First-principles data

Within HSE06-D3//r²SCAN+rVV10, acetic acid adsorbed on α-cristobalite SiO2(101) with 4.9 Si-CH3 per nm² (coverage 0.61 per nm², intact) (remark: not checked against measurements) is found to have an energy of adsorption, negative when adsorption is favorable of -0.49 eV.
2,2,6,6-tetramethyl-3,5-heptanedione (enol) adsorbed on bare Ru(0001) (coverage 0.63 per nm², intact) was studied in r²SCAN+rVV10 (remark: this method missed its lab check), where its energy of adsorption, negative when adsorption is favorable equals -2.46 eV.
Within RPBE-D3//r²SCAN+rVV10, BH3 adsorbed on hydroxylated α-Al2O3(0001) with 15.3 × 10¹⁴ bridging OH per cm² (coverage 0.73 per nm², intact) (remark: not checked against measurements; counts from the monomer, though the vapour can be largely dimers) is found to have an energy of adsorption, negative when adsorption is favorable of -1.58 eV.
PhSH adsorbed on β-Si3N4(0001) with 6.0 F and 6.0 NH per nm² (coverage 0.67 per nm², intact) was studied in ωB97M-V//r²SCAN+rVV10 (remark: not checked against measurements), where its energy of adsorption, negative when adsorption is favorable equals -0.58 eV.